First-principles data

Q: What does r2SCAN give for tetragonal Ga₂AlN₃ [#119]?
A: The mass density is 5.21 g/cc, the energy relative to competing phases is 14 meV atom⁻¹ and the energy of cohesion is 4.89 eV per atom.

Q: What does r2SCAN+D4 give for tetragonal Bi₃O₂S₃ [#139]?
A: The elongation of the equilibrium crystal shape is 1, the equilibrium morphology flatness is 1.89, the dominant facet family's share of the equilibrium crystal shape (ECS) area is 47 %, the area-averaged γ of the equilibrium crystal shape (ECS) is 0.43 J m⁻², the formation energy of a 5 nm nanoparticle is -0.750 eV per atom and the Wulff shape sphericity Ψ is 0.84.

Q: What does r2SCAN give for a neutral vacancy on the O sublattice (V_O) in monoclinic CuAl₃O₆ [#8]?
A: The change in total supercell magnetisation on introducing a vacancy is 1.73 μ_B.

Q: What does r2SCAN give for the rhombohedral Ac₂Pd₆Si(112̄3) surface [#166]?
A: The surface energy σ is 1.16 J m⁻².

Task: estimate the RPBE result for the tetragonal Sc₂CO(100) surface [#141] (remark: on (100), N next to Sc, H to C).
Answer: RPBE dissociative adsorption energy of NH₃ (adjacent fragments) -0.56 eV

Task: estimate the r2SCAN+rVV10 result for monoclinic InSb₃Se₆ [#11].
Answer: mass density 5.75 g/cc, energy relative to competing phases 12 meV atom⁻¹ and energy of cohesion 3.10 eV per atom

Q: What does r2SCAN give for rhombohedral CsSc₂ZrSbTe₃ [#160]?
A: The B_0 is 45 GPa.

Q: What does r2SCAN give for the tetragonal NaNi₆In₁₃(112) surface [#119]?
A: The r2SCAN molecular adsorption energy of CO₂ is -0.47 eV.

Q: What does r2SCAN+U+rVV10 give for Ni(BF4)F [Pnma]?
A: The formation enthalpy is -2.70 eV per atom.

Q: What does r2SCAN give for the C14 ZrOs₂(213̄0) surface?
A: The surface energy σ is 2.92 J m⁻².

Q: What does r2SCAN give for triclinic AgPt₃F₁₆ [#2]?
A: The B_0 is 23 GPa.

Q: What does r2SCAN+rVV10 give for Cs2Ba25Ti2O28 [P4mm]?
A: The atomic volume is 23.8 A^3/atom.

Q: What does r2SCAN give for the (01-12) surface of CrSn3Ge3Te7 [R3]?
A: The surface energy σ is 0.22 J m⁻².

Q: What does the study of a defect (r2SCAN, against HSE06's band edges) give for H at an interstitial site (Hᵢ) in triclinic Li₃Nb₂WO₆ [#2]?
A: The E_form (mid-gap Fermi level, growth conditions favoring the defect) is 2.93 eV.

Q: What does r2SCAN give for MnReO5 [C2/c]?
A: The mass density is 5.11 g/cc, the energy relative to competing phases is 124 meV atom⁻¹ and the energy of cohesion is 5.32 eV per atom.

Task: estimate the PBEsol result for the orthorhombic Lu₂Co₂Ga(112) surface [#71] (ISPIN = 1).
Answer: vacuum work function 3.77 eV

Task: estimate the r2SCAN result for monoclinic RbTlTi₂O₅ [#12].
Answer: magnetic moment per atom 0.00 Bohr magnetons per atom

Q: What does r2SCAN+rVV10 give for clathrate-I Ge₁₅P₈Te₄?
A: The B_0 is 82 GPa.

Task: estimate the r2SCAN+rVV10 result for tetragonal ZnBeS₂ [#122].
Answer: atomic volume 16.6 A^3/atom

Q: What does r2SCAN give for tetragonal Si₃₉C₄₁ [#111]?
A: The electronic dielectric permittivity ε_el (r2SCAN meta-GGA) is 6.57.

Q: What does r2SCAN give for orthorhombic TlCoRhO₄ [#62]?
A: The shear modulus of elasticity is 31 GPa and the Young's modulus (Y) is 79 GPa.

Q: What does r2SCAN+D4 give for trigonal Y₆AuTe₅ [#164]?
A: The formation enthalpy is -1.44 eV per atom.

Q: What does HSEsol give for monoclinic Pb₃₁PdSe₃₂ [#12]?
A: The magnetic moment per atom is 0.00 Bohr magnetons per atom.

Task: estimate the r2SCAN result for orthorhombic Ti₂Nb₂Re₂HgBi [#63].
Answer: formation enthalpy -0.25 eV per atom